PbFCl-type PrOCl (P4/nmm, #129) / r²SCAN / Pr 5d electron count per atom (filled states) 1.2 / centre of gravity of the occupied Pr 5d states with respect to the top of the valence band -1.92 eV / O 2p electron count per atom (filled states) 4.8 / centre of gravity of the occupied O 2p states with respect to the top of the valence band -1.08 eV / Cl 3p electron count per atom (filled states) 5.5 / centre of gravity of the occupied Cl 3p states with respect to the top of the valence band -1.98 eV
IrAu8 intermetallic (I4/mmm, #139) / r²SCAN / intraband plasma frequency 5.63 eV / RMS Fermi velocity 6.31 ×10⁵ m/s / product of resistivity and mean free path 10.6 ×10⁻¹⁶ Ω m² / ħω_p,min 5.63 eV / largest principal plasma frequency 5.64 eV / electrical resistivity times electron mean free path (ρ·λ) for transport along the best axis 10.1 ×10⁻¹⁶ Ω m²
Cs2Li14Pb3O14 (Immm) / r²SCAN / O 2p electron count per atom (filled states) 5.2 / centre of gravity of the occupied O 2p states with respect to the top of the valence band -1.22 eV
C9H11AlN2 (C2/m, #12) / r2SCAN+rVV10 / Al-site Vzz -5.25 ×10²¹ V/m² / electric field gradient asymmetry η at the aluminum nucleus 0.87 / absolute value of eQV_zz/h at the aluminum nucleus 18.6 MHz / frequency of the uppermost Al NQR line 5.03 MHz